crystal, system, functional, remark, result
4H-SiC (P63mc) doped with germanium to 1.0×10²¹ cm⁻³ (2.08% of the carbon sites), "r2SCAN cell dimensions of the dopant-free crystal, periodic neutral dopants, k site 4-fold coordinated by Si, local point group 3m, spin-orbit effects excluded", HSE06 on r2SCAN geometries, "not checked against measurements; another form is close in energy, and other methods may prefer it", "band velocity relative to the undoped band's (corrected for the array's band folding, conduction band, at the level that one electron per dopant would reach) 0.98; spectral weight kept by the unfolded band (conduction band, at the level that one electron per dopant would reach) 95 %; share of the band on Ge (conduction band, at the level that one electron per dopant would reach) 1.7 %; share of the band on the replaced atom before doping (conduction band, at the level that one electron per dopant would reach) 0.9 %"
"ZnO (hexagonal, P63mc) with 6.25% H occupancy on the O site (2.6×10²¹ cm⁻³)", "non-SOC calculation, ordered array of charge-neutral dopants, undoped r2SCAN cell parameters, dopant point group 3m", HSE06 on r2SCAN geometries, "not checked against measurements; another form is close in energy, and other methods may prefer it; the mass is rough, as the band is strongly mixed", "band velocity relative to the undoped band's (corrected for the array's band folding, at the Fermi surface) 0.55"
carbon-doped silicon (Fd-3m) with a substitutional dopant concentration of 3.9×10²⁰ cm⁻³ (0.781 at.%), "non-SOC calculation, ordered array of neutral impurities, host at its undoped r2SCAN lattice constants", r²SCAN, not checked against measurements, "band velocity relative to the undoped band's (corrected for the array's band folding, conduction band, at the level that one electron per dopant would reach) 0.97; spectral weight kept by the unfolded band (conduction band, at the level that one electron per dopant would reach) 93 %; share of the band on C (conduction band, at the level that one electron per dopant would reach) 1.6 %; share of the band on the replaced atom before doping (conduction band, at the level that one electron per dopant would reach) 0.8 %"
2H-MoS2 (P63/mmc) with Nb on 12.5% of the Mo sites (2.3×10²¹ cm⁻³), "bulk layered crystal, periodic array of neutral dopants, at the undoped r2SCAN+rVV10 lattice, no spin-orbit coupling", HSE06 on r2SCAN+rVV10 geometries, not checked against measurements; the band is ill-defined at some k-points, "band velocity relative to the undoped band's (corrected for the array's band folding, at the Fermi surface) 1.06; spectral weight kept by the unfolded band (at the Fermi surface) 82 %; share of the band on Nb (at the Fermi surface) 3.7 %; share of the band on the replaced atom before doping (at the Fermi surface) 7.7 %"
4H polytype of SiC (P6₃mc) in which tin occupies 0.781% of the carbon sites (3.8×10²⁰ dopants per cm³), "charge-neutral periodic doping, hexagonal site bonded to 4 silicon atoms, cell fixed to the undoped r2SCAN lattice, dopant site symmetry 3m, no spin-orbit interaction", TASK on r2SCAN geometries, "not checked against measurements; another form is close in energy, and other methods may prefer it", "band velocity relative to the undoped band's (corrected for the array's band folding, conduction band, at the level that one electron per dopant would reach) 0.94; spectral weight kept by the unfolded band (conduction band, at the level that one electron per dopant would reach) 76 %; share of the band on Sn (conduction band, at the level that one electron per dopant would reach) 2.7 %; share of the band on the replaced atom before doping (conduction band, at the level that one electron per dopant would reach) 0.2 %"
B-doped diamond (Fd-3m) with [B] = 2.8×10²¹ cm⁻³ (1.56 at.% on C sites), "non-SOC calculation, ordered array of neutral impurities, host at its undoped r2SCAN lattice constants", r²SCAN, not checked against measurements, "band velocity relative to the undoped band's (corrected for the array's band folding, at the Fermi surface) 0.98; spectral weight kept by the unfolded band (at the Fermi surface) 90 %; share of the band on B (at the Fermi surface) 5.3 %; share of the band on the replaced atom before doping (at the Fermi surface) 1.6 %"
"ZnO (hexagonal, P63mc) with 2.78% Br occupancy on the O site (1.2×10²¹ cm⁻³)", "non-SOC calculation, ordered array of neutral impurities, host at its undoped r2SCAN lattice constants", LAK on r2SCAN geometries, not checked against measurements, "band velocity relative to the undoped band's (corrected for the array's band folding, at the Fermi surface) 1; spectral weight kept by the unfolded band (at the Fermi surface) 96 %; share of the band on Br (at the Fermi surface) 1.1 %; share of the band on the replaced atom before doping (at the Fermi surface) 1.5 %"
"2H-WSe₂:As (P63/mmc, 6.25% Se-site substitution, [As] = 2.0×10²¹ cm⁻³)", "layered bulk, periodic dopants (q = 0), undoped r2SCAN+rVV10 cell, w/o SOC", LAK on r2SCAN+rVV10 geometries, not checked against measurements, "band velocity relative to the undoped band's (corrected for the array's band folding, at the Fermi surface) 0.96; spectral weight kept by the unfolded band (at the Fermi surface) 83 %; share of the band on As (at the Fermi surface) 7.0 %; share of the band on the replaced atom before doping (at the Fermi surface) 1.6 %"
tin-doped germanium (Fd-3m) with a substitutional dopant concentration of 3.4×10²⁰ cm⁻³ (0.781 at.%), "neutral dopants in a periodic supercell, undoped r2SCAN lattice parameters, without SOC, CBM taken at L", TASK on r2SCAN geometries, not checked against measurements, "band velocity relative to the undoped band's (corrected for the array's band folding, conduction band, at the level that one electron per dopant would reach) 1; spectral weight kept by the unfolded band (conduction band, at the level that one electron per dopant would reach) 99 %; share of the band on Sn (conduction band, at the level that one electron per dopant would reach) 0.3 %; share of the band on the replaced atom before doping (conduction band, at the level that one electron per dopant would reach) 0.8 %"
crystalline germanium (Fd-3m) doped to 1.4×10²¹ cm⁻³ with substitutional bismuth (3.12 atomic percent), "neutral dopants in a periodic supercell, undoped r2SCAN lattice parameters, without SOC, CBM taken at L", TASK on r2SCAN geometries, not checked against measurements, "band velocity relative to the undoped band's (corrected for the array's band folding, at the Fermi surface) 1; spectral weight kept by the unfolded band (at the Fermi surface) 73 %; share of the band on Bi (at the Fermi surface) 10 %; share of the band on the replaced atom before doping (at the Fermi surface) 3.1 %"
P42/mnm SnO₂ with [Ta_Sn] = 1.1×10²¹ cm⁻³ (4.17% of Sn sites), "non-SOC calculation, ordered array of neutral impurities, host at its undoped r2SCAN lattice constants", HSE06 on r2SCAN geometries, not checked against measurements, "band velocity relative to the undoped band's (corrected for the array's band folding, at the Fermi surface) 0.98; spectral weight kept by the unfolded band (at the Fermi surface) 97 %; share of the band on Ta (at the Fermi surface) 0.6 %; share of the band on the replaced atom before doping (at the Fermi surface) 2.3 %"
ZnO (P63mc) with Hf on 2.08% of the Zn sites (8.8×10²⁰ cm⁻³), "periodic array of neutral dopants, at the undoped r2SCAN lattice, no spin-orbit coupling", LAK on r2SCAN geometries, not checked against measurements, "band velocity relative to the undoped band's (corrected for the array's band folding, at the Fermi surface) 0.99; spectral weight kept by the unfolded band (at the Fermi surface) 98 %; share of the band on Hf (at the Fermi surface) 1.0 %; share of the band on the replaced atom before doping (at the Fermi surface) 0.9 %"
"ZnO (hexagonal, P63mc) with 6.25% Br occupancy on the O site (2.6×10²¹ cm⁻³)", "non-SOC calculation, ordered array of neutral impurities, host at its undoped r2SCAN lattice constants", HSE06 on r2SCAN geometries, not checked against measurements, "band velocity relative to the undoped band's (corrected for the array's band folding, at the Fermi surface) 1.03; spectral weight kept by the unfolded band (at the Fermi surface) 84 %; share of the band on Br (at the Fermi surface) 2.0 %; share of the band on the replaced atom before doping (at the Fermi surface) 3.6 %"
F-43m 3C-SiC with 0.926% P occupancy of the C site (4.5×10²⁰ cm⁻³), "non-SOC calculation, ordered array of neutral impurities, host at its undoped r2SCAN lattice constants", TASK on r2SCAN geometries, not checked against measurements, "band velocity relative to the undoped band's (corrected for the array's band folding, at the Fermi surface) 1; spectral weight kept by the unfolded band (at the Fermi surface) 95 %; share of the band on P (at the Fermi surface) 1.4 %; share of the band on the replaced atom before doping (at the Fermi surface) 0.3 %"
"Te-doped GaAs (F-43m, 6.9×10²⁰ cm⁻³, 3.12% of As sites substituted)", "non-SOC calculation, ordered array of neutral impurities, host at its undoped r2SCAN lattice constants", r²SCAN, not checked against measurements, "band velocity relative to the undoped band's (corrected for the array's band folding, at the Fermi surface) 1; spectral weight kept by the unfolded band (at the Fermi surface) 98 %; share of the band on Te (at the Fermi surface) 1.8 %; share of the band on the replaced atom before doping (at the Fermi surface) 1.2 %"
tin-doped silicon (Fd-3m) with a substitutional dopant concentration of 7.7×10²⁰ cm⁻³ (1.56 at.%), "non-SOC calculation, ordered array of neutral impurities, host at its undoped r2SCAN lattice constants", LAK on r2SCAN geometries, not checked against measurements, "band velocity relative to the undoped band's (corrected for the array's band folding, conduction band, at the level that one electron per dopant would reach) 0.99; spectral weight kept by the unfolded band (conduction band, at the level that one electron per dopant would reach) 98 %; share of the band on Sn (conduction band, at the level that one electron per dopant would reach) 2.0 %; share of the band on the replaced atom before doping (conduction band, at the level that one electron per dopant would reach) 1.6 %"
"Ge-doped InGaZnO₄ (R3m, 6.25% of Ga sites, 7.7×10²⁰ cm⁻³)", "layered Ga/Zn ordering, periodically repeated neutral impurities, r2SCAN lattice of the pure host crystal, spin-orbit coupling not included", r²SCAN, not checked against measurements, "band velocity relative to the undoped band's (corrected for the array's band folding, at the Fermi surface) 1.01; spectral weight kept by the unfolded band (at the Fermi surface) 98 %; share of the band on Ge (at the Fermi surface) 2.1 %; share of the band on the replaced atom before doping (at the Fermi surface) 1.0 %"
"ZnO (hexagonal, P63mc) with 6.25% Al occupancy on the Zn site (2.6×10²¹ cm⁻³)", "non-SOC calculation, ordered array of neutral impurities, host at its undoped r2SCAN lattice constants", TASK on r2SCAN geometries, not checked against measurements, "band velocity relative to the undoped band's (corrected for the array's band folding, at the Fermi surface) 0.99; spectral weight kept by the unfolded band (at the Fermi surface) 96 %; share of the band on Al (at the Fermi surface) 1.4 %; share of the band on the replaced atom before doping (at the Fermi surface) 2.7 %"
"Sb-doped Si₃Ge (P-4m2, 2.08% of Si sites substituted, 7.5×10²⁰ cm⁻³)", "ordered alloy, periodic array of neutral dopants, site beside 2 Si and 2 Ge, at the undoped r2SCAN lattice, site symmetry mm2, no spin-orbit coupling", LAK on r2SCAN geometries, "not checked against measurements; another form is close in energy, and other methods may prefer it", "band velocity relative to the undoped band's (corrected for the array's band folding, at the Fermi surface) 0.99; spectral weight kept by the unfolded band (at the Fermi surface) 98 %; share of the band on Sb (at the Fermi surface) 5.1 %; share of the band on the replaced atom before doping (at the Fermi surface) 1.5 %"
4H polytype of SiC (P6₃mc) in which gallium occupies 1.56% of the silicon sites (7.6×10²⁰ dopants per cm³), "charge-neutral periodic doping, hexagonal site bonded to 4 carbon atoms, cell fixed to the undoped r2SCAN lattice, dopant site symmetry 3m, no spin-orbit interaction", r²SCAN, "not checked against measurements; another form is close in energy, and other methods may prefer it", "band velocity relative to the undoped band's (corrected for the array's band folding, at the Fermi surface) 0.93; spectral weight kept by the unfolded band (at the Fermi surface) 74 %; share of the band on Ga (at the Fermi surface) 4.7 %; share of the band on the replaced atom before doping (at the Fermi surface) 0.4 %"
Ge (Fd-3m) with C on 3.12% of the Ge sites (1.4×10²¹ cm⁻³), "periodic array of neutral dopants, at the undoped r2SCAN lattice, no spin-orbit coupling, conduction band edge taken at L", TASK on r2SCAN geometries, not checked against measurements, "band velocity relative to the undoped band's (corrected for the array's band folding, conduction band, at the level that one electron per dopant would reach) 0.93; spectral weight kept by the unfolded band (conduction band, at the level that one electron per dopant would reach) 71 %; share of the band on C (conduction band, at the level that one electron per dopant would reach) 6.3 %; share of the band on the replaced atom before doping (conduction band, at the level that one electron per dopant would reach) 3.1 %"
"Te-doped InAs (F-43m, 6.25% of As sites substituted, 1.1×10²¹ cm⁻³)", "periodic dopant array, charge state q = 0, cell fixed to the undoped r2SCAN+rVV10 lattice, no SOC", TASK on r2SCAN geometries, not checked against measurements, "band velocity relative to the undoped band's (corrected for the array's band folding, at the Fermi surface) 1; spectral weight kept by the unfolded band (at the Fermi surface) 98 %; share of the band on Te (at the Fermi surface) 3.1 %; share of the band on the replaced atom before doping (at the Fermi surface) 3.1 %"
InGaZnO4 (R3m) with Lu on 25% of the In sites (3.1×10²¹ cm⁻³), "crystal with Ga and Zn in separate layers, periodic array of neutral dopants, at the undoped r2SCAN lattice, no spin-orbit coupling", LAK on r2SCAN geometries, not checked against measurements, "band velocity relative to the undoped band's (corrected for the array's band folding, conduction band, at the level that one electron per dopant would reach) 0.99; spectral weight kept by the unfolded band (conduction band, at the level that one electron per dopant would reach) 95 %; share of the band on Lu (conduction band, at the level that one electron per dopant would reach) 1.9 %; share of the band on the replaced atom before doping (conduction band, at the level that one electron per dopant would reach) 5.9 %"
"ZnO (hexagonal, P63mc) with 2.78% Sb occupancy on the Zn site (1.2×10²¹ cm⁻³)", "non-SOC calculation, ordered array of charge-neutral dopants, undoped r2SCAN cell parameters, dopant point group 3m", TASK on r2SCAN geometries, "not checked against measurements; another form is close in energy, and other methods may prefer it", "band velocity relative to the undoped band's (corrected for the array's band folding, at the Fermi surface) 0.84; spectral weight kept by the unfolded band (at the Fermi surface) 73 %; share of the band on Sb (at the Fermi surface) 8.2 %; share of the band on the replaced atom before doping (at the Fermi surface) 1.2 %"
"Se-doped InP (F-43m, 6.25% of P sites substituted, 1.2×10²¹ cm⁻³)", "periodic dopant array, charge state q = 0, cell fixed to the undoped r2SCAN+rVV10 lattice, no SOC", r²SCAN, not checked against measurements, "band velocity relative to the undoped band's (corrected for the array's band folding, at the Fermi surface) 1; spectral weight kept by the unfolded band (at the Fermi surface) 88 %; share of the band on Se (at the Fermi surface) 4.2 %; share of the band on the replaced atom before doping (at the Fermi surface) 2.6 %"
"Ge-doped InAs (F-43m, 6.6×10²⁰ cm⁻³, 3.7% of As sites substituted)", "periodic dopant array, charge state q = 0, cell fixed to the undoped r2SCAN+rVV10 lattice, no SOC", r²SCAN, not checked against measurements, "band velocity relative to the undoped band's (corrected for the array's band folding, at the Fermi surface) 1; spectral weight kept by the unfolded band (at the Fermi surface) 84 %; share of the band on Ge (at the Fermi surface) 10 %; share of the band on the replaced atom before doping (at the Fermi surface) 2.7 %"
Ge (Fd-3m) with As on 0.463% of the Ge sites (2.0×10²⁰ cm⁻³), "periodic array of neutral dopants, at the undoped r2SCAN lattice, no spin-orbit coupling, conduction band edge taken at L", LAK on r2SCAN geometries, not checked against measurements, "band velocity relative to the undoped band's (corrected for the array's band folding, at the Fermi surface) 0.96; spectral weight kept by the unfolded band (at the Fermi surface) 89 %; share of the band on As (at the Fermi surface) 2.7 %; share of the band on the replaced atom before doping (at the Fermi surface) 0.5 %"
"S-doped β-Ga₂O₃ (C2/m, 5.56% of O sites substituted, 3.2×10²¹ cm⁻³)", "periodic array of neutral dopants, site beside 3 Ga (1 of them tetrahedral), at the undoped r2SCAN lattice, no spin-orbit coupling", r²SCAN, not checked against measurements, "band velocity relative to the undoped band's (corrected for the array's band folding, conduction band, at the level that one electron per dopant would reach) 0.98; spectral weight kept by the unfolded band (conduction band, at the level that one electron per dopant would reach) 91 %; share of the band on S (conduction band, at the level that one electron per dopant would reach) 3.1 %; share of the band on the replaced atom before doping (conduction band, at the level that one electron per dopant would reach) 3.3 %"
4H polytype of SiC (P6₃mc) in which bismuth occupies 1.56% of the silicon sites (7.6×10²⁰ dopants per cm³), "r2SCAN cell dimensions of the dopant-free crystal, periodic neutral dopants, k site 4-fold coordinated by C, local point group 3m, spin-orbit effects excluded", LAK on r2SCAN geometries, "not checked against measurements; another form is close in energy, and other methods may prefer it", "band velocity relative to the undoped band's (corrected for the array's band folding, conduction band, at the level that one electron per dopant would reach) 0.98; spectral weight kept by the unfolded band (conduction band, at the level that one electron per dopant would reach) 88 %; share of the band on Bi (conduction band, at the level that one electron per dopant would reach) 4.0 %; share of the band on the replaced atom before doping (conduction band, at the level that one electron per dopant would reach) 1.0 %"
β-Ga2O3 (C2/m) with Y on 4.17% of the Ga sites (1.6×10²¹ cm⁻³), "periodic array of neutral dopants, site beside 6 O, at the undoped r2SCAN lattice, site symmetry m, no spin-orbit coupling", HSE06 on r2SCAN geometries, not checked against measurements, "band velocity relative to the undoped band's (corrected for the array's band folding, conduction band, at the level that one electron per dopant would reach) 1; spectral weight kept by the unfolded band (conduction band, at the level that one electron per dopant would reach) 94 %; share of the band on Y (conduction band, at the level that one electron per dopant would reach) 0.8 %; share of the band on the replaced atom before doping (conduction band, at the level that one electron per dopant would reach) 2.1 %"
"Ge-doped InAs (F-43m, 5.6×10²⁰ cm⁻³, 3.12% of As sites substituted)", "periodic dopant array, charge state q = 0, cell fixed to the undoped r2SCAN+rVV10 lattice, no SOC", LAK on r2SCAN geometries, not checked against measurements, "band velocity relative to the undoped band's (corrected for the array's band folding, at the Fermi surface) 1.01; spectral weight kept by the unfolded band (at the Fermi surface) 82 %; share of the band on Ge (at the Fermi surface) 9.1 %; share of the band on the replaced atom before doping (at the Fermi surface) 2.3 %"
"C-doped SiGe (F-43m, 8.7×10²⁰ cm⁻³, 3.7% of Si sites substituted)", "ordered alloy, neutral dopants in a periodic supercell, undoped r2SCAN lattice parameters, without SOC", r²SCAN, not checked against measurements, "band velocity relative to the undoped band's (corrected for the array's band folding, conduction band, at the level that one electron per dopant would reach) 0.91; spectral weight kept by the unfolded band (conduction band, at the level that one electron per dopant would reach) 90 %; share of the band on C (conduction band, at the level that one electron per dopant would reach) 4.8 %; share of the band on the replaced atom before doping (conduction band, at the level that one electron per dopant would reach) 1.7 %"